First-principles data

MS-B86bl run on HfN(10-10) in P6₃/mmc, 13.5 Å film (remark: doubtful: it includes the strain energy of another functional's geometry) finished: surface energy per unit area = 2.1 J/m²
GAM run on Cu₆Pd₆Y in C2/m, Au on the Pd site (AuPd) (site 3 of 3), 1 in 12 (remark: doubtful: it includes the strain energy of another functional's geometry) finished: energy of substitution = 0.2 eV
r2SCAN run on Mn6ZnGeN2 in P4/mmm finished: D(E) averaged from about 0.4 eV below to about 0.4 eV above E_F = 0.525 states/eV per atom, spin polarization near the Fermi level = -52.42 %, largest local magnetic moment (spin contribution) = 3.270 μB
r2SCAN run on CoSrGe₂ in R-3m, neutral Ge-site vacancy (VGe), 32-atom cell finished: average nearest-neighbor outward relaxation at the defect site = -0.043 Å, maximum host-atom displacement = 0.115 Å
LDA run on Cd2Zn3S3Se2 in R3m, (11-20) surface, 8.0 Å film (remark: doubtful: it includes the strain energy of another functional's geometry) finished: surface energy per unit area = 0.5 J/m²
PBEsol run on In₂Ti₅N₃ in R-3m, Ge on the In site (GeIn), 1 in 8 finished: D(E) averaged from about 0.4 eV below to about 0.4 eV above E_F = 0.515 states/eV per atom
r2SCAN+rVV10 run on MnIn₂TeO₈ in Cmmm finished: effective mass of electrons = 1.08 m₀
LDA run on BiSeI in P2₁/m, two-dimensional structure, 2 layers finished: harmonic average of the effective mass of holes over crystal directions = 1.350 m₀
PBEsol run on NaCl-type ScS, Ge on the Sc site (GeSc), 1 in 16 finished: D(E) averaged from about 0.4 eV below to about 0.4 eV above E_F = 0.486 states/eV per atom
r2SCAN+D3(BJ)-ATM run on Au₃Pd₄(001) in Immm, 9.9 Å film finished: work function φ = 4.8 eV
MACE-MPA-0 (machine-learned potential) run on TaNbCrRu in P4mm finished: bulk modulus B_0 = 250 GPa
WC run on Al₂Ga₂BAs₅ in R3m (remark: doubtful: it includes the strain energy of another functional's geometry) finished: E_form = -0.2 eV per atom
r2SCAN run on CoNi3Cu2 in P4mm finished: E_form = 0.1 eV per atom
r2SCAN+rVV10 run on Si₄SeS in P-1 finished: average bond length from S to its 2 closest atoms = 2.177 Å
vdW-DF-cx run on Zn₂SrK₂Se₄ in C2/m (remark: doubtful: it includes the strain energy of another functional's geometry) finished: E_form = -1.2 eV per atom
r2SCAN+D3(BJ) run on V₅B₂C in I4/mcm, Ti on the vanadium site (Ti_V) (8-fold site), 5% Ti finished: D(E) averaged from about 0.4 eV below to about 0.4 eV above E_F = 0.483 states/eV per atom